Simulation summary

Si(100)-(2×1), with one NH2 and one H on each dimer, and every NH2 on the same side of the row, recoil ejection of Si(NH2) from the surface, Si(NH₂) group with 3 Si–Si bonds to the solid and its Si at 2.25 Å below the outermost atom, launched as a whole along the outward normal, 1.18 nm² surface cell, T = 0 K; r²SCAN molecular dynamics (remark: this method missed its lab check on differences between elements' cohesive energies; the threshold for a recoil of one of its atoms alone could be quite different); threshold energy for recoil ejection 8.28 eV; threshold recoil energy as a multiple of the removal energy without relaxation 1.34